Computed values

Formula & System & Functional & Remark & Defect segregation energy, E_seg, from the Al3Sc bulk to the boundary (negative for attraction) [eV] \\
\hline
diffusion of the Sc self-interstitial along the Σ11 (113)[1-10] symmetric tilt grain boundary in L12 Al3Sc & - & RPBE & not checked against measurements; the defect's lowest form includes an antisite, and might come apart & -1.89 \\
diffusion of the Al vacancy along the coincidence interface of Al3Sc(111) with N-terminated WC-type TaN(0001) & lattices matched 1:4 by surface cells, in-plane rotation 0°, TaN lattice strained to fit by -1.6% and -1.6% & RPBE & the same calculation in r2SCAN missed its lab check; an idealized interface & -0.81 \\